Computed values

According to PBE0, Ba$_2$NiN$_2$ [Fmmm] has a total magnetic moment per atom of 0.0 μB per atom. At the BEEF-vdW level, D019 WCo$_3$ [P6$_3$/mmc] (+3% (10$\bar{1}$0) biaxial strain, out-of-plane dimension fixed) shows a total magnetic moment per atom of 0.3 μB per atom.